Formula  Space group  System  Functional  Remark  Surface energy [J/m2]  observed
tantalum tungsten boride Ta₃W₄B₂  Cmmm  (010) face  r2SCAN meta-GGA  -  3.51  -
Li₂BaGeSe₄ (211) surface  I4̄2m  -  r²SCAN+rVV10  -  0.58  -
Sc₂SiBSe (213̄0) surface  P6₃/mmc  -  r2SCAN meta-GGA  -  1.28  -
zinc nickel titanium oxide Zn₃NiTi₂O₉  P3c1  (101̄4) face, spin polarisation off  r2SCAN meta-GGA  may be polar  1.43  -
Ru3Sn4Sb3  Im-3m  (111) surface  r2SCAN meta-GGA  -  1.03  -
SOF2  P21/c  (10-1) surface  r²SCAN+rVV10  -  0.12  -
cesium zinc trifluoride (112̄6) surface  P6₃/mmc  -  r2SCAN meta-GGA  -  0.46  -
Al3Si2  Pmma  (010) surface  GGA-PBEsol  -  1.10  -
zinc zirconium tungsten oxide ZnZr₂WO₈  I4̄2m  (103) face  GGA-PBEsol  perhaps lowered by a distortion  0.86  -
sodium copper silicide NaCuSi  Pnma  (101) face  r2SCAN meta-GGA  -  0.55  -
zinc-blende InAs  F-43m  (311) surface  r²SCAN+rVV10  -  0.85  InAs (F-43m): surface energy 0.43 J/m² (single crystal, (110) face, indentation)
zinc gallium nitride Zn₂Ga₃N₄  Pbam  (010) face  r2SCAN meta-GGA  -  0.98  -
selenium dioxide (101) surface  P4₁2₁2  -  r²SCAN+rVV10  -  0.24  -
Cs2AuH2I  P4/mmm  (113) surface  r²SCAN+rVV10  -  0.25  -
Ru5Si3  P4/mmm  (103) surface  r2SCAN meta-GGA  -  2.18  -
yttrium cobalt silicide YCo₂Si₂  I4/mmm  (103) face, spin polarisation off  GGA-PBEsol  -  2.03  -
cubic NiP2  Pa-3  (100) surface, no spin  r2SCAN meta-GGA  -  1.14  -
Ac3NbO7  Cmm2  (131) surface  r2SCAN meta-GGA  -  0.90  -
ordered In₀.₈Ga₀.₂N (201̄) surface  P2₁  -  r²SCAN+rVV10  -  1.78  -
Sc₃CoGa₂Al₉ intermetallic  P4/mmm  (001) face, spin polarisation off  r2SCAN meta-GGA  -  1.19  -
CsAu3  R-3m  (0001) surface, another cut  r²SCAN+rVV10  -  0.56  -
NaSrCaGeN₃ (001) surface  C2/m  -  r2SCAN meta-GGA  -  1.04  -
Ca₆La₆ScGa₆Al₆Hf₆SbO₄₈ (022̄1) surface  R3̄  -  r2SCAN meta-GGA  may be polar  1.43  -
AgCuHgGeTe₄ (110) surface  I4̄  -  r2SCAN meta-GGA  -  0.35  -
Sr₈As₅Br (211) surface  I4̄  -  r²SCAN+rVV10  may be polar  0.80  -
magnesium mercury sulfide MgHg₅S₆  C2  (101̄) face  r2SCAN meta-GGA  -  0.27  -
NiAs-type IrSb (112̄0) surface  -  -  GGA-PBEsol  -  1.27  -
HBr  Pnma  (110) surface  r²SCAN+D4  -  0.09  -
BeAl2Se4  Fd-3m  (111) surface  r2SCAN meta-GGA  may be polar  0.90  -
titanium tin oxide Ti₂SnO₆  Pbcn  (311) face  r2SCAN meta-GGA  -  1.16  -
CrHfSbO₆ (103̄) surface  P2₁/c  -  r²SCAN+U  -  1.37  -
Hf₂TiNb₃O₉N₃ (103̄) surface  P2₁  -  r2SCAN meta-GGA  -  1.52  -